Computed values

1. hcp Ag (P63/mmc), (0001) surface, 12.0 Å film: WC (remark: doubtful: it includes the strain energy of another functional's geometry) γ_surf 0.99 J/m2; vs measured: Ag (Fm-3m): mean surface energy 1.14 J/m² (crystal-vapour)
2. ordered Ta₀.₂₅Nb₀.₇₅O₂ (Pmmm, no. 47): MACE-MPA-0 (machine-learned potential) ΔH_f -2.64 eV/atom
3. MgBi (P6̄m2, no. 187), (112̄0)-oriented surface, film thickness 3.6 Å: DFT-LDA density of states N(E) averaged over approximately E_F ± 0.2 eV 0.427 states/eV per atom
4. Bi2Te3, Sb substituting for Te (6-fold site) in a sheet, 1 in 21: hybrid DFT (HSE06) calculated largest E_g near the Fermi energy 0.901 eV, calculated E_gap (HOMO-LUMO) 0.272 eV, maximum local spin moment 0.209 μ_B
5. Zr₆CN₅ (C2/m, no. 12), (100)-oriented surface, film thickness 9.7 Å: PW91 density of states N(E) averaged over approximately E_F ± 0.2 eV 0.328 states/eV per atom
6. ScBi₂SbTe₆, Cd_{Bi} (site 2 of 2) in a sheet, site fraction 1/4: WC calculated largest E_g near the Fermi energy 1.006 eV, calculated E_gap (HOMO-LUMO) 0.000 eV
7. Ba₂ScGaO₄F₂ (I4/mmm, no. 139): r2SCAN+rVV10 average volume per atom 13.5 A^3/atom
8. HfVSe₄ (P2/m, no. 10), 2D slab, 1 monolayer: PBE+D3(BJ) mean NN distance 2.557 Å, out-of-plane distance between the outermost atoms 3.246 Å, unit cell dimension a 3.532 Å, b lattice parameter 6.139 Å
9. Ag3Cl2F (I4/mmm): DFT (PBEsol) highest Γ-point phonon frequency of the simulation cell 281.8 cm⁻¹
10. HfTa₂C₃ (Immm, no. 71), (001)-oriented surface, film thickness 14.4 Å: PET-OMat-S (machine-learned potential) γ_surf 3.33 J/m2
11. GeSi2N4 (P21/m), C substituting for N (site 2 of 4), 6.25% C: DFT (r2SCAN) calculated largest E_g near the Fermi energy 2.163 eV, calculated E_gap (HOMO-LUMO) 1.120 eV
12. RhTaO₄ (I4₁md, no. 109), (110)-oriented surface, film thickness 9.5 Å: BLYP (remark: doubtful: it includes the strain energy of another functional's geometry) γ_surf 1.10 J/m2
13. Au₃Y₃Se₄S₂ (R3, no. 146): DFT (r2SCAN) average volume per atom 26.3 A^3/atom
14. RuCoGeSi (P2₁, no. 4), (100)-oriented surface, film thickness 9.2 Å: DFT (r2SCAN) (remark: doubtful: it includes the strain energy of another functional's geometry) γ_surf 2.20 J/m2
15. Fe₂CoNi (Pmmm, no. 47): MACE-MPA-0 (machine-learned potential) (remark: without LO-TO splitting) highest Γ-point phonon frequency 223 cm⁻¹
16. SnSb₂Te₄, 2D slab: DFT (PBE) unit cell dimension a 4.359 Å, out-of-plane distance between the outermost atoms 11.12 Å